{"formula": "Ta2Ni2AlIn", "sg": "P-4m2", "xc": "HSE06", "mass density [g/cc]": 10.40, "avg. NN distance rNN [Å]": 2.513, "unit cell dimension a [Å]": 4.123, "unit cell dimension c [Å]": 5.833, "average Ni-site bond length (8 nearest neighbors) [Å]": 2.526}
{"formula": "Gd4BiSbN4", "sg": "P4/mmm", "xc": "GGA-PBEsol", "mass density [g/cc]": 8.221, "avg. NN distance rNN [Å]": 2.500, "unit cell dimension a [Å]": 3.950, "unit cell dimension c [Å]": 13.15, "average N-site bond length (4 nearest neighbors) [Å]": 2.229}
{"formula": "CoPt7Si2", "sg": "I4/mmm", "xc": "GGA-PBEsol", "mass density [g/cc]": 16.55, "avg. NN distance rNN [Å]": 2.498, "unit cell dimension a [Å]": 3.911, "unit cell dimension c [Å]": 19.42, "average Co-site bond length (12 nearest neighbors) [Å]": 2.758}
{"formula": "CaAuBi", "sg": "P4/nmm", "xc": "r²SCAN", "mass density [g/cc]": 9.041, "avg. NN distance rNN [Å]": 3.031, "unit cell dimension a [Å]": 4.842, "unit cell dimension c [Å]": 6.989, "average Au-site bond length (12 nearest neighbors) [Å]": 3.170}
{"formula": "Pb2CdSeO6", "sg": "Fm-3m", "xc": "HSE06", "mass density [g/cc]": 8.975, "avg. NN distance rNN [Å]": 2.046, "unit cell dimension a [Å]": 8.038, "average Pb-site bond length (12 nearest neighbors) [Å]": 2.850}
{"formula": "CoPt2Cu2", "sg": "P-3m1", "xc": "GGA-PBEsol", "mass density [g/cc]": 14.72, "avg. NN distance rNN [Å]": 2.565, "unit cell dimension a [Å]": 2.671, "unit cell dimension c [Å]": 10.52, "average Pt-site bond length (12 nearest neighbors) [Å]": 2.653}
{"formula": "C15b Laves phase MgCu4Sn", "case": "uniaxially strained by -2.25% along [001]", "xc": "r²SCAN", "mass density [g/cc]": 7.784, "avg. NN distance rNN [Å]": 2.580, "shortest Cu–X distance (X in the first shell) [Å]": 2.445, "longest Cu bond length in the first coordination shell [Å]": 2.505, "avg. transverse strain εT [%]": 0.715}
{"formula": "MgSiB4", "sg": "P6/mmm", "xc": "r²SCAN", "mass density [g/cc]": 2.973, "avg. NN distance rNN [Å]": 1.973, "unit cell dimension a [Å]": 3.022, "unit cell dimension c [Å]": 6.756, "average Si-site bond length (12 nearest neighbors) [Å]": 2.374}